Calculations on Bi6MnSe10 [R-3m, No. 166] with r2SCAN+rVV10 yield a Bi RMS displacement per axis at 0 K of 0.037 Å, a Mn RMS displacement per axis at 0 K of 0.053 Å and a Se RMS displacement per axis at 0 K of 0.045 Å.
With r²SCAN, we obtain for BaLa2(Te3O8)(TeO3)2 [C2/c, No. 15] a Ba RMS displacement per axis at 0 K of 0.042 Å, a La RMS displacement per axis at 0 K of 0.034 Å, a Te RMS displacement per axis at 0 K of 0.036 Å and an O RMS displacement per axis at 0 K of 0.065 Å.
With r²SCAN, we obtain for full-Heusler Fe2TiGe [Fm-3m] a Fe RMS displacement per axis at 0 K of 0.036 Å, a Ti RMS displacement per axis at 0 K of 0.037 Å and a Ge RMS displacement per axis at 0 K of 0.035 Å.
With r²SCAN, we obtain for SrGeO3 [C2/c, No. 15] a Sr RMS displacement per axis at 0 K of 0.043 Å, a Ge RMS displacement per axis at 0 K of 0.037 Å and an O RMS displacement per axis at 0 K of 0.062 Å.
Calculations on TmPd2Si2 [I4/mmm] with r²SCAN yield a Tm RMS displacement per axis at 0 K of 0.034 Å, a Pd RMS displacement per axis at 0 K of 0.037 Å and a Si RMS displacement per axis at 0 K of 0.048 Å.
Calculations on MnIn2SnO6 [R3, No. 146] with r2SCAN+U yield a Mn RMS displacement per axis at 0 K of 0.043 Å, an In RMS displacement per axis at 0 K of 0.033 Å, a Sn RMS displacement per axis at 0 K of 0.030 Å and an O RMS displacement per axis at 0 K of 0.054 Å.
With r²SCAN, we obtain for Li3GdSb2 [P-3m1] a Li RMS displacement per axis at 0 K of 0.096 Å, a Gd RMS displacement per axis at 0 K of 0.037 Å and a Sb RMS displacement per axis at 0 K of 0.039 Å.
With r2SCAN+rVV10, we obtain for LaY3Se6 [P21/m] a La RMS displacement per axis at 0 K of 0.036 Å, an Y RMS displacement per axis at 0 K of 0.041 Å and a Se RMS displacement per axis at 0 K of 0.042 Å.
With r²SCAN, we obtain for Ba2Mg3H10 [C2/m] a Ba RMS displacement per axis at 0 K of 0.040 Å, a Mg RMS displacement per axis at 0 K of 0.059 Å and a H RMS displacement per axis at 0 K of 0.146 Å.
With r²SCAN, we obtain for Ba4Sn3O10 [I4/mmm, No. 139] a Ba RMS displacement per axis at 0 K of 0.035 Å, a Sn RMS displacement per axis at 0 K of 0.028 Å and an O RMS displacement per axis at 0 K of 0.061 Å.
Calculations on KPuO2(CO3) [P63/mmc, No. 194] with r²SCAN yield a K RMS displacement per axis at 0 K of 0.065 Å, a Pu RMS displacement per axis at 0 K of 0.030 Å, a C RMS displacement per axis at 0 K of 0.054 Å and an O RMS displacement per axis at 0 K of 0.065 Å.
Calculations on Ba3Bi2Te2S4 [R-3m, No. 166] with r2SCAN+rVV10 yield a Ba RMS displacement per axis at 0 K of 0.039 Å, a Bi RMS displacement per axis at 0 K of 0.040 Å, a Te RMS displacement per axis at 0 K of 0.041 Å and a S RMS displacement per axis at 0 K of 0.058 Å.